formula & space group & case & theory & remark & surface energy [J/m²] & lab value \\
\hline
iron palladium (FePd) & R$\bar{3}$m & (10$\bar{1}$0) surface, 3.9 Å slab & DFT (PBE) & - & 1.60 & - \\
LaGa2 & Imma & (001) surface, 4.2 Å film & r2SCAN meta-GGA & - & 1.16 & - \\
SrCaPBr & P4/mmm & (110) surface, 12.3 Å slab & DFT (PBEsol) & - & 0.33 & - \\
HfWN$_2$ & P$\bar{6}$m2 & (11$\bar{2}$0) surface, 8.9 Å slab & DFT (PBEsol) & doubtful: it includes the strain energy of another functional's geometry & 2.14 & - \\
tetragonal tungsten disilicide & - & (110) surface, 20.4 Å slab & DFT (PBEsol) & - & 2.55 & - \\
B1 rubidium chloride & - & (001) surface, 10.0 Å slab & MS2 & doubtful: it includes the strain energy of another functional's geometry & 0.12 & - \\
orthorhombic ZnGeN2 & Pna21 & (010) surface, 6.5 Å film & DFT (PBEsol) & doubtful: it includes the strain energy of another functional's geometry & 1.74 & - \\
WSiC2 & R3m & (11-20) surface, 9.3 Å film & PET-OMAD-S (machine-learned potential) & - & 2.22 & - \\
NaCuCl$_2$ & P3m1 & (11$\bar{2}$0) surface, 4.1 Å slab & DFT (PBE) & - & 0.06 & - \\
NiCu2 & Fm-3m & (111) surface, 9.3 Å film & DFT (PBE) & doubtful: it includes the strain energy of another functional's geometry & 1.10 & - \\
Al2AsBi & R3m & (11-20) surface, 6.3 Å film & DFT-LDA & - & 0.64 & - \\
cubic aluminum antimonide & - & (110) surface, 10.9 Å slab & vdW-DF-C09 & doubtful: it includes the strain energy of another functional's geometry & 0.77 & - \\
Ca$_2$In & Pnma & (010) surface, 5.3 Å slab & PET-OMAD-S (machine-learned potential) & - & 0.50 & - \\
ordered Ga$_{0.5}$Al$_{0.5}$P & R3m & (11$\bar{2}$0) surface, 5.8 Å slab & RPBE & doubtful: it includes the strain energy of another functional's geometry & 0.75 & - \\
cubic lanthanum trihydride & - & (110) surface, 9.7 Å slab & r2SCAN meta-GGA & - & 0.85 & - \\
HfSnO$_4$ & P2/c & (001) surface, 7.9 Å slab & DFT (PBE) & - & 1.20 & - \\
CuPt-ordered InAs$_{0.5}$Sb$_{0.5}$ & - & (11$\bar{2}$0) surface, 4.5 Å slab & PET-OMat-S (machine-learned potential) & - & 0.31 & - \\
α-diplatinum silicide & - & (100) surface, 6.0 Å slab & DFT (PBE) & - & 1.47 & - \\
alpha′-CoFe & - & (110) surface, 7.9 Å slab & vdW-DF & - & 2.36 & - \\
bcc Fe & Im-3m & (001) surface, 15.6 Å film & PET-OMat-S (machine-learned potential) & - & 2.67 & Fe (δ, Im-3m): mean surface energy 2.08 J/m² (at the melting point) \\
wurtzite indium antimonide & - & (11$\bar{2}$0) surface, 9.1 Å slab & DFT-LDA & - & 0.46 & - \\
MgS & P63mc & (10-10) surface, 10.3 Å film & DFT-LDA & - & 0.79 & - \\
chalcopyrite CuGaTe2 & I-42d & (110) surface, 4.2 Å film & WC & doubtful: it includes the strain energy of another functional's geometry & 0.38 & - \\
CsNaCl2 & R-3m & (11-20) surface, 11.1 Å film & DFT (PBEsol) & doubtful: it includes the strain energy of another functional's geometry & 0.19 & - \\
ordered W$_{0.5}$Mo$_{0.5}$ & P2$_1$/m & (001) surface, 10.3 Å slab & PET-OMAD-S (machine-learned potential) & - & 3.60 & - \\
calcium carbide-II & - & (010) surface, 6.1 Å slab & r2SCAN meta-GGA & - & 0.98 & - \\
beta-antimony tetroxide & C2/c & (001) surface, 3.9 Å slab & r2SCAN+rVV10 & - & 1.21 & - \\
silver subfluoride (Ag$_2$F) & P$\bar{3}$m1 & (11$\bar{2}$0) surface, 5.9 Å slab & DFT-LDA & doubtful: it includes the strain energy of another functional's geometry & 1.01 & - \\
potassium bismuth sulfide (KBiS$_2$) & R$\bar{3}$m & (10$\bar{1}$0) surface, 10.8 Å slab & DFT (PBE) & - & 0.54 & - \\
SnSeTe & P3m1 & (11$\bar{2}$0) surface, 8.3 Å slab & r2SCAN meta-GGA & doubtful: it includes the strain energy of another functional's geometry & 0.26 & - \\
Pt2Mo-type VNi$_2$ & Immm & (001) surface, 7.5 Å slab & WC & doubtful: it includes the strain energy of another functional's geometry & 3.05 & - \\
ordered PdGe$_{0.5}$Si$_{0.5}$ & Pmn2$_1$ & (010) surface, 11.6 Å slab & DFT (PBE) & - & 1.22 & - \\